- LuYIn₆ [P4/mmm, tetragonal]: DFT (LDA) (remark: doubtful: it includes the strain energy of another functional's geometry) formation energy from the elements -0.45 eV atom⁻¹
- KAsH4 [C2]: DD-r²SCANH calculated lowest direct bandgap 4.258 eV
- Cs₂TiClBr₅ [I4mm, tetragonal]: PET-MAD-S 1.6 (machine-learned potential) elastic stiffness coefficient c44 8.04 GPa, ν_VRH 0.274, polycrystalline longitudinal sound velocity 2.285 km s⁻¹, polycrystalline shear wave velocity 1.274 km s⁻¹, Debye characteristic temperature from elastic data 130.2 K
- Fe₆AlSi [R-3m, rhombohedral]: DFT (LDA) net spin moment 1.37 μ_B/atom; vs lab value: Fe3Al0.5Si0.5 (alloy): saturation moment per atom 1.38 μB (10 K, spontaneous magnetisation, vibrating sample magnetometer)
- CdAl₄SbAs₃Se [Pm, monoclinic], +2.25% biaxial strain in the (100) plane, other dimensions held: hybrid DFT (HSE06) calculated lowest direct bandgap 1.388 eV, hole eff. mass (directional harmonic avg.) 0.296 m_e, E_strained − E_unstrained 11.93 meV per atom, average in-plane stress (σxx + σyy)/2 (tensile > 0) 3.325 GPa
- Ba₆Tc₂N₆O [R-3, rhombohedral]: DFT (PBEsol) mass per unit volume 5.875 g/cm3, mean distance to the closest neighbouring atom 2.210 Å, a-axis lattice constant 8.033 Å, c-axis length 16.99 Å
- Lu₄FeCd₃ [P4/mmm, tetragonal]: GAM density of states N(E) averaged over approximately EF ± 0.2 eV 0.760 states/eV per atom
- Cd2ZnS2Te [P3m1]: DFT (PBEsol) (remark: without LO-TO splitting) highest optical phonon frequency at Γ 296 cm^-1
- HfW2N [P4/nmm]: AM05 (remark: doubtful: it includes the strain energy of another functional's geometry) formation energy from the elements -0.86 eV atom⁻¹
- NaAlAs [C2/m]: PET-MAD-S 1.6 (machine-learned potential) formation energy from the elements -0.55 eV atom⁻¹
- WCo₄Al [F-43m, cubic]: HSE03 (remark: doubtful: the cell isn't fully relaxed; without LO-TO splitting) highest optical phonon frequency at Γ 432 cm^-1
- InAlAs₂ [P3m1, trigonal]: QSGW calculated band gap Eg 1.73 eV